Computed values

At the r2SCAN+rVV10 level, C16H15ClN2OS (space group P-1) shows an electric field gradient (EFG) Vzz at oxygen nuclei of -15.1 ×10²¹ V/m², an EFG asymmetry (O) of 0.16, an O quadrupolar coupling constant CQ (absolute value) of 9.35 MHz, a frequency of the uppermost O NQR line of 2.79 MHz, an electric field gradient (EFG) Vzz at sulfur nuclei of 20.1 ×10²¹ V/m² and an EFG asymmetry (S) of 0.80.
According to HSE06 hybrid DFT, rock-salt NdSb (remark: 4f levels left out) has a calculated band gap Eg of 0.0 eV.
According to r2SCAN meta-GGA, Zr2PtGa3 (space group Fmmm) has a N(EF) including spin-orbit coupling of 0.37 per eV per atom.
According to r2SCAN meta-GGA, TaRh2 (space group C2/m) has an electric field gradient (EFG) Vzz at tantalum nuclei of 5.87 ×10²¹ V/m², an EFG asymmetry (Ta) of 0.14, a Ta quadrupolar coupling constant CQ (absolute value) of 450 MHz and a frequency of the uppermost Ta NQR line of 96.2 MHz.
At the r2SCAN meta-GGA level, NbP4O12 (space group C2/c) shows a first-neighbor distance r(P–O) of 1.44 Å and a first-neighbor distance r(Nb–O) of 1.98 Å.
At the r2SCAN meta-GGA level, Y3Ir3Ga (space group Cmcm) shows a partial DOS of Y 4d states at EF per eV and Y atom of 0.52, a partial DOS of Ir 5d states at EF per eV and Ir atom of 0.38, a partial DOS of Ga 4s states at EF per eV and Ga atom of 0.053 and a partial DOS of Ga 4p states at EF per eV and Ga atom of 0.30.
According to r2SCAN meta-GGA, Ta7W (space group R-3m) has a first-neighbor distance r(Ta–W) of 2.80 Å.
According to r2SCAN meta-GGA, Y2Pt4Zn3 (space group Cmce) has a N(EF) including spin-orbit coupling of 0.33 per eV per atom and an E_coh (SOC) of 4.63 eV per atom.
At the r2SCAN meta-GGA level, Y2MgZn2 (space group Cmmm) shows a closest Zn–Zn contact distance of 2.60 Å, a first-neighbor distance r(Mg–Zn) of 2.90 Å and a first-neighbor distance r(Y–Zn) of 3.03 Å.
According to r2SCAN meta-GGA, CsPdH2 (space group Cmcm) has a K0 of 21 GPa.
At the r2SCAN+U level, Na2CuF4 (space group P21/c) shows an electron occupation of the 3d subshell per copper atom of 9.1, a VBM-referenced center of mass of the occupied Cu 3d partial DOS of -2.69 eV, an electron occupation of the 2p subshell per fluorine atom of 5.8 and a VBM-referenced center of mass of the occupied F 2p partial DOS of -2.69 eV.
At the r2SCAN meta-GGA level, Sr2Pt2Al (space group Fdd2) shows an Al quadrupolar coupling constant CQ (absolute value) of 8.29 MHz and a frequency of the uppermost Al NQR line of 2.30 MHz.
At the r2SCAN meta-GGA level, LaYPd4 (space group F-43m) shows an interband ε2 at 0.5 eV of 65, an interband ε2 at 0.75 eV of 57, an interband ε2 at 1 eV of 52, an interband ε2 at 1.25 eV of 29, an interband ε2 at 1.5 eV of 30 and an interband ε2 at 2 eV of 18.
At the r2SCAN meta-GGA level, Pd5AuSb (space group P4/mmm) shows an avg. Bader vol. (Pd) of 16.8 Å^3, an avg. Bader vol. (Au) of 17.9 Å^3 and an avg. Bader vol. (Sb) of 17.6 Å^3.
According to r2SCAN meta-GGA, HfZnGe (space group P4/nmm) has an unscreened intraband plasma energy of 3.69 eV, a lowest principal unscreened plasma frequency of 3.18 eV, a lowest bulk plasmon energy of 17.41 eV, a solar absorptance of an opaque sample of 46 %, a visible transmittance T_vis at a film thickness of 10 nm of 21 % and a hyperbolic spectral bandwidth Δ(ħω) of 0.00 eV.
According to r2SCAN+U+rVV10, TlCeVCl6 (space group P-31c) has an electron DOS mass mde of 36 mₑ, an effective density of states at the conduction band edge at 300 K of 5.5e+21 cm⁻³, an E(next same-spin CB) − E(lowest CB) of 0.00 eV, a valence-band density-of-states effective mass of 26 mₑ, an effective DOS Nv (T = 300 K) of 3.4e+21 cm⁻³ and an energy separation to the next valence band of the same spin of 0.00 eV.